First-principles data

zinc blende boron phosphide, -4.5% uniaxial strain along [111], other dimensions held / PET-OMat-S (machine-learned potential) / energy relative to the unstrained structure 30.46 meV per atom / uniaxial stress σ (positive in tension) -19.02 GPa
CdSeTeZn [No. 25], -1.6% biaxial strain in the (100) plane / DFT (PBE) / energy relative to the unstrained structure 4.137 meV per atom / avg. in-plane stress (+ = tension) -1.300 GPa